CaP2Pt7Sb2 (space group I4/mmm, tetragonal) / hybrid DFT (HSE06) (remark: doubtful: the average over energy may be far from the value at the Fermi level itself, and can even change the other way) / N(E) within ~0.4 eV of E_F: 0.301 states/eV per atom
As3GeHf2 (space group P-4m2, tetragonal), neutral v_Ge defect, 24-atom cell / DFT (r2SCAN) / N(E) within ~0.4 eV of E_F: 0.297 states/eV per atom
lead dioxide (space group Pnma, orthorhombic), Cd_Pb defect, 6.25% Cd / OFR2 / N(E) within ~0.4 eV of E_F: 0.708 states/eV per atom
TaW2SnS8 (space group Imm2), neutral Li interstitial, 24-atom cell / HISS (remark: doubtful: the cells may differ in a second way, such as a distortion that only some of them made, so their differences needn't come from the stated change) / N(E) within ~0.4 eV of E_F: 0.181 states/eV per atom
SrPdSi (space group P213) / r²SCAN+SOC / N(E) within ~0.4 eV of E_F: 0.286 states/eV per atom
Al2Pd9Ti (space group P4/mmm, tetragonal), Li_Pd defect (site 3 of 4), 1 in 36 / hybrid DFT (HSE06) / N(E) within ~0.4 eV of E_F: 0.369 states/eV per atom
Hf4ZrC4N (space group R3m), Ti substituting for Zr, 1 in 4 / DFT-PBEsol / N(E) within ~0.4 eV of E_F: 0.171 states/eV per atom
MgTaTi (space group P4/nmm, tetragonal), Al_Mg defect, 12.5% Al / r²SCAN+SOC / N(E) within ~0.4 eV of E_F: 0.898 states/eV per atom
Au2SeSO8 (space group P-4) / DFT (LDA) (remark: doubtful: the average over energy may be far from the value at the Fermi level itself, and can even change the other way) / N(E) within ~0.4 eV of E_F: 0.436 states/eV per atom
LaCu3Ge2 (space group P63/mmc) / r²SCAN+D3(BJ)-ATM / N(E) within ~0.4 eV of E_F: 0.380 states/eV per atom
Sn3Si5Ge8 (space group R3m), Sb substituting for Ge (site 5 of 8), 1 in 24 / DFT-PBEsol (remark: doubtful: it relaxed to a cell whose proportions differ from the given one's by over 8%) / N(E) within ~0.4 eV of E_F: 0.159 states/eV per atom
Al2NbNi (space group P4/mmm, tetragonal), Si_Al defect, 1 in 16 / SCAN+rVV10 / N(E) within ~0.4 eV of E_F: 0.382 states/eV per atom
Mo3Nb2 (space group P4/mmm, tetragonal) / r²SCAN+rVV10 / N(E) within ~0.4 eV of E_F: 0.585 states/eV per atom
Sc3Ru2Pt (space group P-3m1), neutral Pt vacancy, 36-atom cell / HSEsol / N(E) within ~0.4 eV of E_F: 0.396 states/eV per atom
HfO8Ti2W (space group P-4m2, tetragonal) / DFT-PBEsol / N(E) within ~0.4 eV of E_F: 0.217 states/eV per atom
GaMnRh6 (space group Pmmm, orthorhombic) / DFT (LDA) / N(E) within ~0.4 eV of E_F: 1.043 states/eV per atom / highest spin moment of any atom: 2.442 Bohr magnetons
GeNiSiZr2 (space group C2/m, monoclinic) / hybrid DFT (HSE06) / N(E) within ~0.4 eV of E_F: 0.386 states/eV per atom
Ag5Al (space group P4/mmm), neutral Ag-on-Al antisite, 24-atom cell / HSE12s / N(E) within ~0.4 eV of E_F: 0.254 states/eV per atom
Al7Co2GaIr4Rh2 (space group R-3m, rhombohedral), far pair / r²SCAN+SOC (remark: doubtful) / N(E) within ~0.4 eV of E_F: 0.370 states/eV per atom
SrNi4SbAs2 (space group P4/mmm), neutral Sr interstitial, 32-atom cell / DFT (r2SCAN) / N(E) within ~0.4 eV of E_F: 0.785 states/eV per atom
TaWAl6 (space group Cmmm) / vdW-DF3-opt1 / N(E) within ~0.4 eV of E_F: 0.387 states/eV per atom
Co8Ti (space group I4/mmm, tetragonal) / WC (remark: doubtful) / N(E) within ~0.4 eV of E_F: 1.128 states/eV per atom / spin polarization near the Fermi level: -60.34 % / highest spin moment of any atom: 1.450 Bohr magnetons
La3Rh9B2Ge (space group P-3m1) / r²SCAN+rVV10+SOC / N(E) within ~0.4 eV of E_F: 0.554 states/eV per atom
PdRh5Se8 (space group F222, orthorhombic), Te_Se defect (next to 1 Pd and 3 Rh), 1 in 16 / rev-vdW-DF2 / N(E) within ~0.4 eV of E_F: 0.543 states/eV per atom